Computed values

Q: What does AM05 give for Sc2Nb2SnGe (space group Imma) (remark: doubtful: it includes the strain energy of another functional's geometry)?
A: The energy of mixing from ScNbGe and ScNbSn in the P4/nmm structure is 22.85 meV/atom.

Q: What does TM give for ScZrTi2As2 (space group I4mm)?
A: The density of states within about 0.2 eV of the Fermi level is 0.713 states/eV per atom.

Task: estimate the HSE03 result for Zr4GaSnC2 (space group P-6m2).
Answer: density of states within about 0.2 eV of the Fermi level 0.271 states/eV per atom

Q: What does EAM (force field) give for Ti2Al3 (space group P4/m)?
A: The volume is 17.3 Å³ per atom.

Task: estimate the DFT-LDA result for TiAg (space group Pmma).
Answer: density of states within about 0.2 eV of the Fermi level 1.449 states/eV per atom, mean Fermi velocity 2.403 10⁵ m/s, spin polarisation near the Fermi level -8.87 % and largest spin moment on one atom 0.344 μB

Task: estimate the hybrid DFT (HSE06) result for TaVIr6Al4 (space group I4/mmm).
Answer: volume 13.8 Å³ per atom

Q: What does hybrid DFT (HSE06) give for Hf2Sn (space group Fmmm)?
A: The volume is 21.8 Å³ per atom.

Task: estimate the hybrid DFT (HSE06) result for Cd3Hg2SeTe4 (space group R3m).
Answer: calculated band gap 0.52 eV